Calculated properties

| formula | space group | case | theory | result |
|---|---|---|---|---|
| ZrHfSe<sub>3</sub>Te | P3m1, no. 156 | - | rev-vdW-DF2 | minimum optical phonon frequency ω<sub>min</sub> at the Γ point (imaginary modes negative) 21.34 1/cm |
| NbCaP | P4/nmm, no. 129 | - | PBEsol | minimum optical phonon frequency ω<sub>min</sub> at the Γ point (imaginary modes negative) 156.3 1/cm |
| Rb2KTcO4 | I-4 | at 10 GPa | r2SCAN+D3(BJ)-ATM | minimum optical phonon frequency ω<sub>min</sub> at the Γ point (imaginary modes negative) 83.84 1/cm; average electronic part of the relative permittivity 3.477; zero-frequency electronic refractive index (directional average) 1.865 |
| Ag3BiS4 | I-42m | - | PBEsol | minimum optical phonon frequency ω<sub>min</sub> at the Γ point (imaginary modes negative) 42.18 1/cm |